With rev-vdW-DF2, we obtain for an ordered monolayer of the thiol C12H23F3S (R-SH → RS* + ½ H2, R = 12,12,12-trifluorododecyl) on clean Co(0001) single-crystal surface (grafting density 3.17 molecules/nm², 1 per simulation cell) (remark: not checked against measurements; uncertain by about 0.2 μB) a change in the ferromagnetic slab's spin moment on coating of -0.8 μB per molecule.